{"formula": "wurtzite aluminum nitride", "sg": "P63mc", "case": "Mg-Zn pair (Mg_Al–Zn_Al), charge +1, spin 3/2, about C1 symmetry, nucleus: Zn with 4 N at 1.92 to 2.07 Å, part of the defect, 4.92 Å from the atom with the most spin", "xc": "PBEsol on HSE06 geometries", "remark": "the ground state is unsure; the isotropic part lacks core polarization", "a_iso(⁶⁷Zn) [MHz]": -16.9, "⁶⁷Zn dipolar hyperfine coupling T (A∥ = a_iso + 2T) [MHz]": -0.78}
{"formula": "wurtzite zinc oxide", "case": "Ag-Li pair (Ag_Zn–Li_Zn), charge 0, spin 1, about Cs symmetry, nucleus: Zn with 4 O at 1.92 to 2.01 Å, 3.34 Å from the atom with the most spin, mean of 2 alike", "xc": "PBEsol on HSE06 geometries", "remark": "the isotropic part lacks core polarization", "a_iso(⁶⁷Zn) [MHz]": -3.65, "⁶⁷Zn dipolar hyperfine coupling T (A∥ = a_iso + 2T) [MHz]": -0.67}
{"formula": "zinc blende gallium phosphide", "sg": "F-43m", "case": "Zn-vacancy pair (Zn_Ga–V_P), charge +1, spin 1/2, about C3v symmetry, nucleus: Zn with 3 P at 2.30 Å, part of the defect, 4.32 Å from the atom with the most spin", "xc": "hybrid DFT (HSE06)", "remark": "this charge is never the stable one; the isotropic part lacks core polarization", "a_iso(⁶⁷Zn) [MHz]": 1.90, "⁶⁷Zn dipolar hyperfine coupling T (A∥ = a_iso + 2T) [MHz]": 1.08}
{"formula": "C-type yttrium oxide", "case": "Zn atom occupying an Y lattice site (Zn_Y), charge -2, spin 1/2, on the Y site with 6 O at a mean 2.28 Å, about C1 symmetry, nucleus: Zn with 3 O at 2.00 to 2.07 Å, part of the defect and with the most spin", "xc": "DD-PBE0 on HSE06 geometries", "remark": "this charge is never the stable one; the isotropic part lacks core polarization", "a_iso(⁶⁷Zn) [MHz]": 304, "⁶⁷Zn dipolar hyperfine coupling T (A∥ = a_iso + 2T) [MHz]": 12.1}
{"formula": "bixbyite indium oxide", "sg": "Ia-3", "case": "Ti-Zn pair (Ti_In–Zn_In), charge +1, spin 1/2, on the In site with 6 O at a mean 2.19 Å and the In site with 6 O at a mean 2.19 Å, about C1 symmetry, nucleus: Zn with 4 O at 1.98 to 2.13 Å, part of the defect, 2.68 Å from the atom with the most spin", "xc": "PBEsol on HSE06 geometries", "remark": "a lower, rearranged state exists; the isotropic part lacks core polarization", "a_iso(⁶⁷Zn) [MHz]": -12.4, "⁶⁷Zn dipolar hyperfine coupling T (A∥ = a_iso + 2T) [MHz]": 2.83}
{"formula": "β-gallium oxide", "case": "Zn-H pair (Zn_Ga–H_i), charge +1, spin 1/2, on the Ga site with 4 O at a mean 1.84 Å, about C1 symmetry, nucleus: Zn with 4 O at 1.84 to 2.04 Å, part of the defect, 2.01 Å from the atom with the most spin", "xc": "DD-PBE0 on HSE06 geometries", "remark": "the isotropic part lacks core polarization", "a_iso(⁶⁷Zn) [MHz]": -12.6, "⁶⁷Zn dipolar hyperfine coupling T (A∥ = a_iso + 2T) [MHz]": -1.28}
{"formula": "cassiterite (tin dioxide)", "case": "Zn atom occupying a Sn lattice site (Zn_Sn), charge -1, spin 1/2, about Cs symmetry, nucleus: Zn with 6 O at 2.01 to 2.28 Å, part of the defect, 2.28 Å from the atom with the most spin", "xc": "r2SCAN on HSE06 geometries", "remark": "the isotropic part lacks core polarization", "a_iso(⁶⁷Zn) [MHz]": -5.80, "⁶⁷Zn dipolar hyperfine coupling T (A∥ = a_iso + 2T) [MHz]": -0.22}
{"formula": "InGaZnO4", "sg": "P2/m", "case": "Rh on Ga's site, Ga and Zn ordered in rows, charge -1, spin 1/2, about Cs symmetry, nucleus: Zn with 4 O at 1.95 to 1.99 Å, 3.14 Å from the atom with the most spin, mean of 2 alike", "xc": "r2SCAN on HSE06 geometries", "remark": "the isotropic part lacks core polarization", "a_iso(⁶⁷Zn) [MHz]": -5.27, "⁶⁷Zn dipolar hyperfine coupling T (A∥ = a_iso + 2T) [MHz]": -0.85}
{"formula": "α-alumina", "sg": "R-3c", "case": "Zn-Cu pair (Zn_Al–Cu_i), charge +1, spin 1/2, about C1 symmetry, nucleus: Zn with 6 O at 1.93 to 2.13 Å and 1 Cu at 2.18 Å, part of the defect, 2.18 Å from the atom with the most spin", "xc": "PBEsol on HSE06 geometries", "remark": "the isotropic part lacks core polarization", "a_iso(⁶⁷Zn) [MHz]": -6.15, "⁶⁷Zn dipolar hyperfine coupling T (A∥ = a_iso + 2T) [MHz]": 0.28}